DFT results

crystal & space group & functional & remark & average electron effective mass [m_e] \\
\hline
CuAlI4 & I-4 & N12 & - & 0.44 \\
Cs2RuO2Cl4 & I4/mmm & LDA & - & 6.22 \\
Ba2O5Sb2 & P21/c & LDA & - & 0.51 \\
ordered In0.5Ga1.5S2Te & Cm & r2SCAN & - & 0.28 \\
NaKSe & P4/nmm & PBEsol+SOC & - & 0.24 \\
aluminum orthovanadate & F-43m & r2SCAN-L & - & 3.59 \\
BiGe2O10Sb3 & P1 & PBEsol & - & 0.58 \\
Be3CdSe2Te2 & C2 & r2SCAN & - & 0.49 \\
B2CTe & I-42d & r2SCAN & - & 0.26 \\
Al5Sb3Se3 & Pmm2 & PBEsol & - & 0.20 \\
ordered Hf0.75Ti0.25RhAs & P-43m & SOGGA11 & - & 0.32 \\
AsSSe2Zn & P-1 & rVV10 & - & 0.13 \\
Ag2F6Zr & P-31m & r2SCAN & - & 0.64 \\
ClFH4Mg2Rb2 & I4/mmm & r2SCAN+D4 & - & 0.40 \\
InN6Sc2Y3 & P2/m & vdW-DF2 & - & 0.30 \\
CdSe8SnZn6 & P-42m & r2SCAN & doubtful: the gap is so narrow that the bands may be inverted & 0.27 \\
HRbSbSc & P3m1 & PBEsol & doubtful & 2.40 \\
BaCa2Nb2O9Sr & P-3m1 & AM05 & - & 0.91 \\
AlC2KO6 & R-3 & LDA & - & 1.46 \\
CuSScSe & C2/m & N12 & - & 0.77 \\
AcO6ScW & P312 & r2SCAN & - & 2.23 \\
Al2Cd2Se3Te2 & P-3m1 & r2SCAN+D3(BJ) & - & 0.34 \\
La6N2O2SSe3 & Cm & PBEsol & - & 0.87 \\
Pb3Se2Te4Zn3 & P1 & r2SCAN+rVV10 & doubtful & 0.29 \\